Calculated properties

We ran r2SCAN on an O atom (neighbours Ga at 1.88 Å (which has 4 O), Zn at 2.03 Å (4 O), In at 2.24 Å (5 O), In at 2.30 Å (5 O); 3.74 Å from the defect) at an O vacancy holding two H (charge +1; as H2; the missing O was bonded to 2 In and 1 Ga; nearest metals In at 2.1 Å, Ga at 2.3 Å, In at 3.0 Å, Ga at 3.7 Å and Ga at 3.8 Å) in InGaZnO4 in the amorphous phase (remark: not checked against measurements; a learned potential made the glass; it may ionize in a larger cell; this form is never the stable one in HSE06) and found that its Fermi contact coupling A_iso of ¹⁷O is -68.5 MHz, its ¹⁷O HFC tensor principal value of least magnitude is -63.0 MHz, its principal ¹⁷O HFCC (middle in magnitude) is -63.1 MHz and its largest-magnitude ¹⁷O A-tensor principal component is -79.5 MHz.